First-principles data

[r²SCAN] Al2PtCu (space group Pmmm, orthorhombic), lattice parameters set to IrPtAl2 values: mean nearest-neighbour distance = 2.629 Å, mean distance d_avg of the 12 nearest atoms from the Cu site = 2.712 Å
[r²SCAN] CaMgO2 (space group Pmmn), +2.4% biaxial strain in the (001) plane, other dimensions held: mean nearest-neighbour distance = 2.205 Å, distance from calcium to the closest atom in its first coordination shell = 2.330 Å, longest Ca bond length in the first coordination shell = 2.411 Å
[r²SCAN] Au2MgCaSi (space group I-4m2, tetragonal), lattice parameters set to CaMgAu2Al values: mean nearest-neighbour distance = 2.766 Å, mean distance d_avg of the 8 nearest atoms from the Si site = 2.813 Å
[r²SCAN] Cu3Si2 (space group R-3m, rhombohedral), [0001], [1-100] shear strain component = +1.12%: mean nearest-neighbour distance = 2.462 Å, distance from copper to the closest atom in its first coordination shell = 2.451 Å, longest Cu bond length in the first coordination shell = 2.681 Å
[r²SCAN] CuMgF4 (space group P21/c, monoclinic) (remark: doubtful: two programs disagree under PBEsol): mean nearest-neighbour distance = 1.928 Å, unit-cell parameter a = 5.438 Å, mean distance d_avg of the 4 nearest atoms from the Cu site = 1.935 Å
[r²SCAN] CuHfGe (space group P-6m2, hexagonal), lattice parameters set to HfCuSn values: mean nearest-neighbour distance = 2.692 Å, mean distance d_avg of the 3 nearest atoms from the Ge site = 2.573 Å
[r²SCAN] SnCuY (space group P63mc, hexagonal), lattice parameters set to YAuSn values: mean nearest-neighbour distance = 2.857 Å, mean distance d_avg of the 7 nearest atoms from the Cu site = 2.901 Å
[r²SCAN] Ag2SrTe2 (space group P-3m1, trigonal), lattice parameters set to CaAg2Te2 values: mean nearest-neighbour distance = 2.914 Å, mean distance d_avg of the 6 nearest atoms from the Sr site = 3.241 Å
[r²SCAN] InKSe2 (space group I-4m2, tetragonal), lattice parameters set to KInS2 values: mean nearest-neighbour distance = 2.738 Å, mean distance d_avg of the 2 nearest atoms from the Se site = 2.555 Å
[r²SCAN] Si (space group Ia-3), +3.6% shear strain between [001] and [110]: mean nearest-neighbour distance = 2.317 Å, distance from silicon to the closest atom in its first coordination shell = 2.313 Å, longest Si bond length in the first coordination shell = 2.408 Å
[r²SCAN] Ti3MgC (space group Pm-3m), on the lattice of Ti3AlC: mean nearest-neighbour distance = 2.258 Å, mean distance d_avg of the 12 nearest atoms from the Mg site = 2.949 Å
[r²SCAN] GaAu2Y3 (space group P4/mmm, tetragonal), +1.5% [100] uniaxial strain, lateral dimensions fixed: mean nearest-neighbour distance = 3.105 Å, distance from gallium to the closest atom in its first coordination shell = 3.115 Å, longest Ga bond length in the first coordination shell = 3.115 Å